Simulation summary

compound; symmetry; case; method; average nearest-neighbour interatomic distance [Å]; shortest center-to-vertex distance in the Zr coordination polyhedron [Å]; first-shell Zr bond distance (max.) [Å]
ZrAu3NaTe4; P-42m, no. 111; -3.6% biaxial strain in the (100) plane, other dimensions held; HSE06; 2.739; 2.785; 3.120